Calculated properties

Within r²SCAN-D4//ωB97X-D3(BJ), the SiI + H⁻ channel of DEA to gaseous SiHI (remark: not checked against measurements) is found to have a thermochemical threshold at 0 K of 2.23 eV.
A surface Si atom (bonded to H and 3 Si; 0.2 Å below the adsorbate-free surface's top heavy atom) beside reacted HCOOH (split into CHO2 (on Si) and H (on Si)) on adsorbate-free Si(100) with buckled Si-Si dimers in a p(2×2) arrangement (adsorbate coverage of 0.85 per nm²) was studied in r²SCAN ΔSCF on r²SCAN+rVV10 geometries (remark: other products may be lower), where its Si 2p3/2 binding energy (referenced to the vacuum level of the adsorbate-free surface, calibrated to one measured line) equals 104.57 eV, its Si 2p3/2 core-level shift with respect to the substrate line equals 0.32 eV, its ΔBE_initial(Si 2p3/2) vs. substrate peak equals 0.07 eV and its final-state term of ΔEB(Si 2p3/2) relative to the substrate peak equals 0.25 eV.
Within r²SCAN ΔSCF on r²SCAN+rVV10 geometries, an O atom (bonded to 2 H, and to Si of the surface) of intact adsorbed H2O on (111)-oriented CoSi2 with a bare surface ending in the atomic planes Si, Co, Si (adsorbate coverage of 0.91 per nm²) (remark: not checked against measurements) is found to have an O 1s binding energy shift relative to O bonded to 2 H in gas-phase H2O, with the work function of the adsorbate-free surface added of -0.50 eV, an initial-state contribution to ΔCEBE(O 1s) w.r.t. O bonded to 2 H in an isolated H2O molecule, with the work function φ of the adsorbate-free slab added of 3.62 eV and a screening contribution to the O 1s binding energy shift with respect to O bound to 2 H in gaseous H2O, with the work function of the adsorbate-free surface added of -4.12 eV.
wurtzite AlN with Nd on 25% of the cation sites (stress-free, one quasi-random Al36Nd12N48 cell, uniform polarization reversal through the layered hexagonal structure) was studied in r²SCAN (remark: not checked against measurements), where its polarization reversal barrier equals 323.6 meV per formula unit, its end-point energy difference of the switching path (final minus initial) at fixed dopant arrangement equals 15.6 meV per formula unit and its switched charge density along c divided by two (Ps) equals 114.7 μC/cm2.